Computed values

## Pb₃P₄O₁₃ (#2)
r2SCAN results
elastic constant (C44): 31.3 GPa
elastic constant (C55): 30.3 GPa
elastic constant (C66): 25.8 GPa
elastic constant (C14): 8.7 GPa
elastic constant (C15): 9.3 GPa
elastic constant (C16): 2.1 GPa

## BiVS₂ (#2)
r2SCAN results
elastic constant (C24): -3.0 GPa
elastic constant (C25): 2.4 GPa
elastic constant (C26): -0.1 GPa
elastic constant (C34): -9.3 GPa
elastic constant (C35): 4.2 GPa
elastic constant (C36): 0.3 GPa